At the scalar-relativistic Hartree-Fock level, the isolated neutral Se–Xe diatomic system (lowest electronic state found, classical scattering, repulsive part of the potential, vs. center-of-mass energy) (remark: not checked against measurements) shows a momentum-transfer cross section at 100 eV of 5.43 Å², a momentum-transfer cross section at 300 eV of 3.31 Å², a momentum-transfer cross section at 1000 eV of 1.80 Å² and a momentum-transfer cross section at 3000 eV of 0.935 Å².
At the r²SCAN+rVV10 level, the reaction Hf(NMe2)4 → C8H23HfN4* + H* (by C-H scission; Hf(NMe2)4 = tetrakis(dimethylamido)hafnium) on bare Ru(0001) slab (A = 1.01 nm² per cell) (remark: crowded by its periodic images) shows a C–H separation at the saddle point for the bond that breaks of 1.52 Å, a lower bound on the imaginary frequency along the reaction coordinate at the transition state of 969 1/cm and a zero-point correction to the activation energy measured from the separated reactants of -0.12 eV.
According to PBEsol (partly with r²SCAN force constants) + T-matrix and Boltzmann transport, tantalum on the indium site in zinc-blende indium monophosphide (q = +2, no scattering by free electrons or holes) (remark: the same calculation in r2SCAN missed its lab check on dopants that give free carriers; the defect's scattering is probably a little low; from a small supercell, whose images affect the defect strongly) has a defect concentration giving Δκ_L/κ_L,0 = −10% at 300 K of 3.3e+18 per cm³ and a defect concentration giving Δκ_L/κ_L,0 = −50% at 300 K of 4.8e+19 per cm³.
According to HISS, interstitial germanium in diamond cubic elemental silicon (Fd-3m) (total magnetic moment 1 μB for q = +1 and 0 μB for q = 0, metastable configuration at q = +1) (remark: one charge is never the lowest (negative U); such values missed their lab check) has a relaxation energy in charge state +1, from the equilibrium geometry of charge state 0 of 0.28 eV, a Huang–Rhys S of the final charge state +1 after a vertical transition at the geometry of charge state 0 of 24, a 1D effective phonon energy ħΩ, charge +1, +1/0 CCD of 11 meV, a relaxation energy in charge state 0, from the equilibrium geometry of charge state +1 of 0.33 eV, a Huang–Rhys S of the final charge state 0 after a vertical transition at the geometry of charge state +1 of 22 and a 1D effective phonon energy ħΩ, charge 0, +1/0 CCD of 15 meV.
According to HSE06 on r²SCAN geometries, the double-layer Shockley stacking fault (6,2) on the (0001) basal plane of hexagonal carborundum (SiC) (P6_3mc) (polytype 4H, Zhdanov numbers along the outward normal of the Si face, biaxially compressed by 2% in-plane, one fault per 51 Å) (remark: not checked against measurements) has a calculated bandgap narrowing of 0.638 eV, a valence band edge shift with respect to the perfect crystal of 0.030 eV, a conduction band offset relative to the perfect crystal (positive upward) of -0.608 eV and a calculated band gap of the perfect crystal of 2.986 eV.
At the DFT-PBEsol level, an interstitial O atom at the commensurate interface between the Si-terminated (111) surfaces of NiSi2 and 3C-SiC (1 solute per 1.13 nm², 9:13 surface unit cell match, twist angle 13.9°, SiC strain 2.9% and 2.9%) (remark: not checked against measurements; an idealized interface, with no sites tried inside the SiC) shows a segregation energy for the energetically preferred site, interstitial solute in bulk NiSi2 as reference (negative = stable segregation) of -2.02 eV.
According to r²SCAN+rVV10, initially adsorbate-free monoclinic HfO2(001) (restructured, HCl uptake of 0.9 molecules nm⁻²) (surface area of 1.05 nm² per cell) has a no. of broken back bonds (whole cell) of 0.0.
According to r²SCAN+rVV10, the reaction N-H* + MoO2Cl2 → N-MoO2Cl* + HCl at a full inhibitor layer of HCOOH (bound by HCOOH + NH2* → CHO2* + NH3; 4.3 per nm²) on amorphous Si3N4 with 4.3 NH2 and 4.3 NH per nm² (1.16 nm² cell) (remark: an unconfirmed saddle; one patch of a glass that a learned potential made; the slab has a lower form) has a net Bader charge of the reacting N atom at the TS of -1.98 e, a net Bader charge of the reacting H atom at the TS of 0.42 e, a net Bader charge of the reacting Mo atom at the TS of 2.55 e and a net Bader charge of the reacting Cl atom at the TS of -0.54 e.
At the LAK level, Al on Ti's site in a stack of monoclinic HfO2(010) between TiN(001) electrodes with 7.5 more O per nm² (in the electrode's outer plane at interface 1, at a site bonded to 5 N + 1 O, 9.4×10¹³ per cm²) (remark: one site in one model; only its sign was checked against measurements) shows a shift of the metal/oxide barrier for electrons (positive toward higher effective work function) of 0.01 eV.
According to LAK on r²SCAN geometries, an O atom (bonded to 1 In, 1 Ga and 1 Zn; 3.00 Å from the defect) at an O vacancy (charge 0; the missing O was bonded to 1 Ga and 3 Zn; nearest metals Zn at 1.5 Å, Zn at 1.6 Å, Zn at 1.6 Å, Ga at 2.7 Å and In at 3.5 Å) in amorphous In-Ga-Zn oxide (In:Ga:Zn = 1:2:1) (remark: such values missed their lab check; a learned potential made the glass) has a C_Q(¹⁷O) of 4.85 MHz.
According to HSE06 on r²SCAN geometries, a Zn atom (bonded to 4 O; 3.89 Å from the defect) at an O vacancy (charge +2; the missing O was bonded to 4 Zn; nearest metals Zn at 2.0 Å, Zn at 2.4 Å, Zn at 2.4 Å, Zn at 2.5 Å and Zn at 3.2 Å) in amorphous In-Zn oxide (In:Zn = 1:5) (remark: such values missed their lab check; a learned potential made the glass; includes a lasting rearrangement of the glass) has a ⁶⁷Zn quadrupolar coupling constant C_Q of -21.4 MHz.
At the r²SCAN on r²SCAN+rVV10 geometries level, 2H-stacked MoS2 (P63/mmc) in which tantalum substitutes for 4.17% of the molybdenum atoms (impurity density 7.7×10²⁰ cm⁻³) (ordered uncharged dopants in a bulk layered crystal, r2SCAN+rVV10-optimized lattice of the undoped material, spin-orbit effects ignored) (remark: not checked against measurements) shows a VBM energy of the doped crystal relative to the pristine VBM, after alignment at the host cores of 0.072 eV, a spectral weight retained by the valence band edge of 96 %, an atom-projected weight of Ta at the valence band edge E_V of 2.3 %, a CBM shift upon doping, with host-core alignment of 0.034 eV, a fraction of spectral weight preserved at the conduction band edge of 96 % and a Ta-projected weight of the conduction-band edge of 0.3 %.
According to RPBE//rev-vdW-DF2, CH2C(ads) on W(110) (remark: the same calculation in rev-vdW-DF2 missed its lab check) has a formation energy referenced to gas-phase CH4 and H2 of 1.80 eV.
At the scalar-relativistic Hartree-Fock level, the isolated neutral Fe–Pt diatomic system (pair energy minus the sum of the isolated-atom energies, lowest state found) (remark: not checked against measurements) shows a two-body interaction energy at 0.3 Å separation of 11060.7 eV, a two-body interaction energy at 0.35 Å separation of 7313.0 eV, a two-body interaction energy at 0.4 Å separation of 4949.0 eV, a two-body interaction energy at 0.45 Å separation of 3466.9 eV, a two-body interaction energy at 0.5 Å separation of 2496.8 eV and a two-body interaction energy at 0.6 Å separation of 1347.3 eV.
At the DFT-r2SCAN level, Se on O's site in rutile TiO2 (P42/mnm) shows a shortest Se–O bond length, q = +6 of 1.72 Å, an off-center distance of the Se dopant, charge state +6 of 1.55 Å, a shortest Se–O bond length, q = +4 of 1.74 Å, an off-center distance of the Se dopant, charge state +4 of 1.49 Å, a shortest Se–Ti bond length, q = 0 of 2.38 Å and an off-center distance of the Se dopant, charge state 0 of 0.54 Å.
According to a collision-limit estimate on r²SCAN-D4//PBE0-D3(BJ), the gas-phase reaction [SrH2]2 → 2 SrH2 (remark: not checked against measurements) has a log10 of the upper limit to the high-pressure-limit rate constant (s⁻¹) at 200 °C of -9.3, a log10 of the upper limit to the high-pressure-limit rate constant (s⁻¹) at 300 °C of -4.6 and a log10 of the upper limit to the high-pressure-limit rate constant (s⁻¹) at 400 °C of -1.4.
According to DD-r²SCAN, a pair made of fluorine on the oxygen site and a vacant gallium site in β-gallia (C2/m) (lowest-energy configuration for each charge state) (remark: the supercell may bias an open shell's anisotropy; not checked against measurements) has a slope of the defect formation energy versus biaxial strain in the (001) plane (tensile positive) for charge state 0 of 87 meV/% and a strain derivative of the defect formation energy under uniaxial tension along [100], charge state 0 of -30 meV/%.
At the CCSD(T)//ωB97X-D3(BJ) level, the gas-phase dissociative ionization e⁻ + SiBr2I2 → SiBr2I⁺ + I + 2 e⁻ (remark: not checked against measurements) shows a thermochemical reaction threshold ΔE(0 K) of 10.29 eV.
At the ωB97M-V//ωB97X-D3(BJ) level, gaseous Sn(tBu) (name: (tert-butyl)tin) (remark: not checked against measurements) shows an IE_v of 6.56 eV, an AIE of 6.48 eV, an EA (vertical) of 0.89 eV, an EA_ad of 1.00 eV and a negative-ion vertical detachment energy of 1.02 eV.
According to optB88-vdW//rev-vdW-DF2, CH3CCHC(CH2)O* → CH3CCHCCH2* + O* on the Al-terminated θ-CuAl2(001) surface (remark: not checked against measurements) has a reaction energy with each species adsorbed separately of -1.38 eV.
According to DFT-r2SCAN, C substituting for Si at the (111) twin boundary in MnP-type NiSi (most stable site, one solute atom per 1.14 nm²) has a shortest C–Si interatomic distance involving the solute of 1.90 Å, a shortest C–Ni interatomic distance involving the solute of 2.04 Å, a C solute charge from Bader analysis of -1.41 e and a V_Voronoi of the C solute of 10.0 Å^3.
At the DFT-HSE06 level, manganese on the gallium site in monoclinic indium gallium zinc oxide (InGaZnO4) (P2/m) (Ga and Zn ordered in rows, charge 0, spin 2, about Cs symmetry, nucleus: Zn with 4 O at 1.97 to 2.03 Å, 3.13 Å from the atom with the most spin, mean of 2 alike) shows a C_Q(⁶⁷Zn) of 8.71 MHz, an EFG asymmetry parameter η of 0.85, an atomic spin population (Voronoi partitioning) of 0.003 electrons, a spin-up minus spin-down s occupation in the atom's PAW sphere of 0.002 electrons and a p-orbital spin population in the atom's PAW sphere of 0.001 electrons.
At the r²SCAN+rVV10 level, the etch step *Ir + *OH + HCl(g) → *Ir-Cl + H2O(g) (HCl turning OH into H2O; once the site has reacted with 1 HCl) on bare IrO2(110) surface (surface area of 1.20 nm² per cell) (remark: not checked against measurements; a better way to the gas may need less) shows a desorption energy of the volatile product of 2.72 eV.
At the DFT-r2SCAN level, tungsten on the tin site in tetragonal rutile tin(IV) oxide (lowest-energy configuration for each charge state) (remark: not checked against measurements) shows a (2+/+) level relative to the valence band maximum of 1.32 eV, a pressure coefficient of the (+2/+1) charge transition level with respect to the valence band edge of 2 meV/GPa and a d(E_C − E_T)/dp, +2/+1 level of 52 meV/GPa.